| Formula | System | Theory | Remark | Result |
|---|---|---|---|---|
| AlMe2Cl adsorbed on hydroxylated monoclinic HfO2(001), with 7.6 bridging OH per nm² | coverage 0.95 per nm², intact | r2SCAN+rVV10 | - | deformation energy of the surface 0.64 eV; ΔE_def of the adsorbate 0.69 eV; E_int between the deformed adsorbate and surface -3.60 eV; dispersion component of the adsorption energy from the nonlocal correlation functional -0.43 eV |
| EtSH adsorbed on fluorinated β-Ga2O3(010), with 2.9 terminal F and 8.7 bridging F per nm² | intact molecule, surface coverage 0.73 nm^-2 | r2SCAN+rVV10 | the surface is metastable, as it has a lower form; a bond of the surface opens | deformation energy of the surface 0.81 eV; ΔE_def of the adsorbate 0.04 eV; E_int between the deformed adsorbate and surface -2.56 eV; dispersion component of the adsorption energy from the nonlocal correlation functional -0.28 eV |
| SiH3(NMe2) adsorbed on Si(100)-(2×1), with one H on each dimer atom | intact molecule, surface coverage 0.85 nm^-2 | r2SCAN+rVV10 | - | deformation energy of the surface 0.00 eV; ΔE_def of the adsorbate 0.01 eV; E_int between the deformed adsorbate and surface -0.36 eV; dispersion component of the adsorption energy from the nonlocal correlation functional -0.24 eV |
| H2O adsorbed on bare 4H-SiC(11-20) | coverage 0.93 per nm², intact | r2SCAN+rVV10 | the search probably missed a loosely bound state; at best metastable, as a reacted form is lower in r2SCAN+rVV10 | deformation energy of the surface 1.70 eV; ΔE_def of the adsorbate 0.07 eV; E_int between the deformed adsorbate and surface 0.09 eV; dispersion component of the adsorption energy from the nonlocal correlation functional -0.17 eV; adsorption-induced change in zero-point energy 0.12 eV; largest harmonic wavenumber of the adsorbed species 3382 1/cm |